Simulation summary

## ZnCo$_3$S$_4$ (Pmn2$_1$)
r2SCAN results
largest site-resolved magnetic moment: 2.25 μ_B
J$_s$: 0.00 T

## V$_2$TcO$_7$ (Pa-3)
HSE06 results
largest site-resolved magnetic moment: 1.60 μ_B
J$_s$: 0.00 T
energetic preference for ferromagnetism over the lowest-lying alternative ordering: -40 meV per magnetic atom

## Mo3N4 (Pbcm)
r2SCAN results
largest site-resolved magnetic moment: 0.77 μ_B
J$_s$: 0.00 T
unsigned degree of spin polarisation at E$_F$: 0.00 %
energetic preference for ferromagnetism over the lowest-lying alternative ordering: -57 meV per magnetic atom

## NiRh$_4$In$_3$ (Im-3m)
PBEsol results
remark: the magnetic order is undecided
largest site-resolved magnetic moment: 0.43 μ_B
J$_s$: 0.00 T
unsigned degree of spin polarisation at E$_F$: 0.00 %
energetic preference for ferromagnetism over the lowest-lying alternative ordering: -2 meV per magnetic atom

## ZnMn$_2$SiS$_5$ (P2$_1$)
r2SCAN+rVV10 results
largest site-resolved magnetic moment: 4.12 μ_B
J$_s$: 0.00 T
energetic preference for ferromagnetism over the lowest-lying alternative ordering: -90 meV per magnetic atom

## CoMoN$_2$ (P6$_3$/mmc)
r2SCAN results
largest site-resolved magnetic moment: 2.26 μ_B
J$_s$: 0.00 T
energetic preference for ferromagnetism over the lowest-lying alternative ordering: -79 meV per magnetic atom

## Gd2IrO5 (Pnma)
r2SCAN results
largest site-resolved magnetic moment: 6.86 μ_B
J$_s$: 0.00 T
energetic preference for ferromagnetism over the lowest-lying alternative ordering: -18 meV per magnetic atom

## BeCoS$_2$ (R3m)
r2SCAN results
largest site-resolved magnetic moment: 2.15 μ_B
J$_s$: 0.00 T
energetic preference for ferromagnetism over the lowest-lying alternative ordering: -180 meV per magnetic atom

## VFe$_4$Co$_3$Be$_{16}$ (P-43m)
r2SCAN results
largest site-resolved magnetic moment: 2.54 μ_B
J$_s$: 0.69 T
unsigned degree of spin polarisation at E$_F$: 21 %

## Mn$_{10}$Ga$_3$Ge$_3$ (P-62m)
PBEsol results
largest site-resolved magnetic moment: 2.96 μ_B
J$_s$: 1.43 T
unsigned degree of spin polarisation at E$_F$: 17 %
energetic preference for ferromagnetism over the lowest-lying alternative ordering: 13 meV per magnetic atom

## Ti$_7$Tc$_3$O$_{20}$ (I4$_1$md)
r2SCAN+U results
remark: the magnetic order is undecided
largest site-resolved magnetic moment: 1.62 μ_B
J$_s$: 0.00 T

## CoSn (P6$_3$/mmc)
r2SCAN results
remark: the magnetic order is undecided
largest site-resolved magnetic moment: 1.35 μ_B
J$_s$: 0.00 T
unsigned degree of spin polarisation at E$_F$: 0.00 %
energetic preference for ferromagnetism over the lowest-lying alternative ordering: -3.3 meV per magnetic atom

## SrMn$_2$Co$_2$Al$_2$Si$_2$ (P4mm)
r2SCAN results
largest site-resolved magnetic moment: 3.23 μ_B
J$_s$: 0.00 T
unsigned degree of spin polarisation at E$_F$: 0.00 %
energetic preference for ferromagnetism over the lowest-lying alternative ordering: -39 meV per magnetic atom

## Fe$_3$Co (R-3m)
r2SCAN results
largest site-resolved magnetic moment: 2.80 μ_B
J$_s$: 2.49 T
unsigned degree of spin polarisation at E$_F$: 20 %
energetic preference for ferromagnetism over the lowest-lying alternative ordering: 219 meV per magnetic atom
expt.: Fe3Co (phase not stated): saturation magnetisation 2.504 T (298 K)

## NbO2 (P-1)
r2SCANh results
remark: the magnetic order is undecided
largest site-resolved magnetic moment: 0.32 μ_B
J$_s$: 0.03 T
energetic preference for ferromagnetism over the lowest-lying alternative ordering: 0.0 meV per magnetic atom

## Ca2RhO5 (Pna21)
r2SCAN results
remark: the magnetic order is undecided
largest site-resolved magnetic moment: 1.15 μ_B
J$_s$: 0.36 T
energetic preference for ferromagnetism over the lowest-lying alternative ordering: 1 meV per magnetic atom